Compound, Symmetry, System, Theory, Remark, ΔHf [eV/atom]
Cu4MnSi2S7, C2, -, r2SCAN, -, -0.7
As3 Ga2 In2 P1, #9, P1 atomic arrangement with 58% mixed pairs, HSE06, -, -0.4
Sc4CuSeS2, P2/m, -, PBEsol, -, -1.4
CaPS3, R-3, -, MS0, doubtful: it includes the strain energy of another functional's geometry, -1.2
PtCu6Pb, P-6m2, -, PET-OMat-S (machine-learned potential), -, 0.1
Hf5S3Se6Te, P3m1, -, HSE06, doubtful: it includes the strain energy of another functional's geometry, -1.5
NbSTe, Imma, -, AM05, doubtful: it includes the strain energy of another functional's geometry, -0.4
Mo1 Rb4 S4, #215, -, LDA, -, -0.9
La2Pd4Pt2Si, C2/m, -, PBEsol, -, -0.9
CoCu3Pt4, P4/mmm, -, MACE-MPA-0 (machine-learned potential), -, -0.1
Cu1 Ni7 Pt1 Ru3, #47, -, vdW-DF2, doubtful: it includes the strain energy of another functional's geometry, 0.3
In1 Li2 Pd1, #216, -, WC, -, -0.5
Hg2 Mg2 S5 Sn1, #160, -, PBEsol, -, -0.7
Au1 Pt1 Sb2, #164, -, r2SCAN, -, -0.3
Y3Pd2Mg, P4/mmm, -, r2SCAN+rVV10, doubtful: it includes the strain energy of another functional's geometry, -0.6
Br6 Cd1 Os1, #148, -, LAK, doubtful: it includes the strain energy of another functional's geometry, -0.6
Cu5 Sn4, #139, -, PBEsol, -, 0.1
Au1 Ga1 Nb1, #194, -, AM05, -, -0.2
Pt2 S2 Se1 Te1, #11, -, rMS-RPBEl, doubtful: it includes the strain energy of another functional's geometry, -0.3
Hf1 Se6 Sn1 Zr1, #156, -, r2SCAN+rVV10, -, -1.2
Cs1 F6 Sc1 Zn1, #149, -, PBEsol, -, -3.2
InSbSe3, P3m1, -, r2SCAN+D3(BJ), -, -0.5
Mg4In3Ga, P4/mmm, -, PET-OMat-S (machine-learned potential), -, -0.1
Cr1 N5 Nb2 Ta2, #187, -, LAK, doubtful: it includes the strain energy of another functional's geometry, -1.0